Calculations on the (100) surface of CaSc4Pd5 (P4/mmm) (ending in CaSc4 over 5 Pd and, on the other side, ending in 5 Pd over CaSc4) with r2SCAN meta-GGA yield an average surface energy of 1.62 J/m^2 and a mean surface stress (fxx + fyy)/2 (tension positive) of 0.6 N/m.
With r2SCAN meta-GGA, we obtain for a SrMg4Au(1 0 0) slab (Pmma) (Mg-terminated, with Mg and Mg beneath and, on the other side, SrMgAu-terminated, with Mg beneath) an average surface energy of 0.84 J/m^2 and a mean surface stress (fxx + fyy)/2 (tension positive) of 0.4 N/m.
Calculations on a Pr3OsO7(0 0 1) slab (Cmcm) (Pr2O3-terminated, with 2 O beneath and, on the other side, terminated by 2 O, with PrOs beneath) with r2SCAN meta-GGA yield an average surface energy of 1.25 J/m^2, an E − E_VBM of occupied surface states of 0.51 eV and a mean surface stress (fxx + fyy)/2 (tension positive) of 0.1 N/m.
Calculations on a TaMo3B2C2(0 1 1) slab (Amm2) (B-terminated, with B and Ta beneath and, on the other side, Mo-terminated, with C, Mo and Mo beneath) with r2SCAN meta-GGA yield an average surface energy of 3.49 J/m^2 and a mean surface stress (fxx + fyy)/2 (tension positive) of 1.3 N/m.
Calculations on a γ-Au5Zn8(1 0 0) slab (Au-terminated, with 2 Zn beneath and, on the other side, Au2Zn4-terminated, with Au2Zn4 beneath) with r2SCAN meta-GGA yield an average surface energy of 1.00 J/m^2 and a mean surface stress (fxx + fyy)/2 (tension positive) of 0.8 N/m.
Calculations on a EuCu4Al8(1 0 0) slab (I4/mmm) (Al-terminated, with Al and 4 Cu beneath and, on the other side, EuAl4-terminated, with Al beneath) with r2SCAN meta-GGA yield an average surface energy of 1.14 J/m^2 and a mean surface stress (fxx + fyy)/2 (tension positive) of 2.0 N/m.
Calculations on a TaNb5(0 0 1) slab (Cmmm) (terminated by 3 Nb, with TaNb2 beneath and, on the other side, TaNb2-terminated, with 3 Nb beneath) with r2SCAN meta-GGA yield an average surface energy of 2.28 J/m^2 and a mean surface stress (fxx + fyy)/2 (tension positive) of 2.7 N/m.
Calculations on the (001) surface of SrNiSi3 (I4mm) (ending in Sr over Si and, on the other side, ending in Ni over 2 Si) with r2SCAN meta-GGA yield an average surface energy of 1.23 J/m^2 and a mean surface stress (fxx + fyy)/2 (tension positive) of 0.4 N/m.
With r2SCAN meta-GGA, we obtain for a D03 Fe3Ge(1 1 1) slab (Fe-terminated, with Fe and Fe beneath and, on the other side, Ge-terminated, with Fe beneath) an average surface energy of 1.95 J/m^2 and a mean surface stress (fxx + fyy)/2 (tension positive) of 1.5 N/m.
With r2SCAN meta-GGA, we obtain for a ZrPtSn(1 0 0) slab (F-43m) (Pt-terminated, with ZrSn beneath and, on the other side, ZrSn-terminated, with Pt beneath) an average surface energy of 2.02 J/m^2 and a mean surface stress (fxx + fyy)/2 (tension positive) of 1.5 N/m.
With r2SCAN meta-GGA, we obtain for a ScB2C2(0 0 1) slab (Pbam) (Sc-terminated, with B2C2 beneath and, on the other side, B2C2-terminated, with Sc beneath) an average surface energy of 2.24 J/m^2 and a mean surface stress (fxx + fyy)/2 (tension positive) of 1.2 N/m.
With r2SCAN meta-GGA, we obtain for an Y3Mg5(0 1 0) slab (Cmmm) (Y-terminated, with 2 Mg beneath and, on the other side, YMg3-terminated, with Y beneath) an average surface energy of 0.98 J/m^2 and a mean surface stress (fxx + fyy)/2 (tension positive) of 0.4 N/m.